DFT-r2SCAN run on Pd2Pt3Ga8 (Cmmm) finished: optical dielectric constant (real part, 633 nm) = -8.5, imaginary relative permittivity (2nk) at 633 nm = 16
DFT-r2SCAN run on NiPS (P21/c) finished: optical dielectric constant (real part, 633 nm) = 4.8, imaginary relative permittivity (2nk) at 633 nm = 17
DFT-r2SCAN run on CaMg4In2 (P4_2/mnm, no. 136) finished: optical dielectric constant (real part, 633 nm) = -12, imaginary relative permittivity (2nk) at 633 nm = 22
DFT-r2SCAN run on Y2RhPt (Fm-3m) finished: optical dielectric constant (real part, 633 nm) = -5.2, imaginary relative permittivity (2nk) at 633 nm = 8.2